rev-vdW-DF2 run on SiICH3 adsorbed on the Si-terminated (10-11) surface of hexagonal MoSi2 finished: shortest adsorbate-surface Si-Si bond length = 2.38 angstrom, shortest interfacial Si–Mo bond, adsorbate Si to surface Mo = 2.50 angstrom, shortest interfacial I–Si bond, adsorbate I to surface Si = 2.86 angstrom, intramolecular C–H bond length of the adsorbed species = 1.10 angstrom, intramolecular C–Si bond length of the adsorbed species = 1.89 angstrom, intramolecular Si–I bond length of the adsorbed species = 2.68 angstrom
r2SCAN+rVV10 run on SiCl4 adsorbed on bare NiSi(010), in the setting Pnma, whose b is the shortest axis, coverage 0.89 per nm², intact (remark: the thin slab distorts; the surface is metastable, as it has a lower form; at best metastable, as a reacted form is lower in r2SCAN+rVV10) finished: shortest Si(ads)–Si(surf) bond = 2.40 angstrom, closest bonding distance of adsorbate Cl to surface Si = 2.36 angstrom, closest bonding distance of adsorbate Cl to surface Ni = 2.33 angstrom, largest change in d(Si–Cl) from the free to the adsorbed molecule = 0.356 angstrom
rev-vdW-DF2 run on SiH3(ads) on C54-TiSi2(111) (Si-term., 10.3 Cl/nm² preadsorbed), surface cell area 1.36 nm² (remark: the surface itself rearranges; the layer rearranges into a lower form than its reference; the layer has a lower arrangement that the search missed; may include a further rebuilding of the surface) finished: shortest adsorbate-surface Si-Si bond length = 2.40 angstrom, intramolecular Si–H bond length of the adsorbed species = 1.49 angstrom